Simulation summary

When Au₃InSb₂ in Cmcm, no. 63 (+2% [100] uniaxial strain, lateral dimensions fixed) is calculated with GGA-PBEsol, the reflectance (589 nm) is 77.14 %, the refractive index n (λ = 589 nm) is 1.788, the optical extinction coefficient at a wavelength of 589 nm is 4.850, the refractive index n (λ = 193 nm) is 0.934 and the optical extinction coefficient at a wavelength of 193 nm is 1.802.
When ordered WSi₁.₅Ge₀.₅ in Amm2, no. 38 (under uniaxial strain of +1.2% in the [100] direction) is calculated with GGA-PBEsol, the near-Fermi-level density of states (DOS, window half-width ≈ 0.2 eV) is 0.113 states/eV per atom, the strain energy is 2.686 meV atom⁻¹ and the uniaxial stress (tension positive) is 5.200 GPa.
We ran r²SCAN+rVV10 on Ti4CoCu8Al3 in P4/mmm (at 8 GPa) and found that its near-Fermi-level density of states (DOS, window half-width ≈ 0.4 eV) is 0.536 states/eV per atom, its degree of spin polarisation around EF is 3.10 % and its maximum site-projected spin moment is 1.743 μ_B.
We ran rSCAN on ordered Nb₀.₇₅Ta₀.₂₅O₂ in Pmmm, no. 47 (remark: doubtful: it includes the strain energy of another functional's geometry) and found that its E_f is -2.83 eV atom⁻¹.